Mg3FeO4 in C2/m, temperature: 300 / HSE06 / proportion of heat-carrying phonon scattering due to 4-phonon interactions at 300 K (Peierls-Boltzmann equation, HSE06 hybrid functional): 7.2 % / Λ<sub>50</sub> at 300 K (phonon BTE, HSE06): 41.5 nm
CrTiVTe<sub>4</sub> in Cm, #8, temperature: 300 / HSE06 / proportion of heat-carrying phonon scattering due to 4-phonon interactions at 300 K (Peierls-Boltzmann equation, HSE06 hybrid functional): 14.3 % / Λ<sub>50</sub> at 300 K (phonon BTE, HSE06): 16.4 nm
Sn<sub>3</sub>Se<sub>4</sub> in Pbam, #55, temperature: 300 / HSE06 / proportion of heat-carrying phonon scattering due to 4-phonon interactions at 300 K (Peierls-Boltzmann equation, HSE06 hybrid functional): 7.2 % / Λ<sub>50</sub> at 300 K (phonon BTE, HSE06): 13.6 nm
tetradymite-type Sb2Te2Se in R-3m, temperature: 300 / HSE06+D3 / proportion of heat-carrying phonon scattering due to 4-phonon interactions at 300 K (Peierls-Boltzmann equation, HSE06 hybrid functional): 9.0 % / Λ<sub>50</sub> at 300 K (phonon BTE, HSE06): 21.7 nm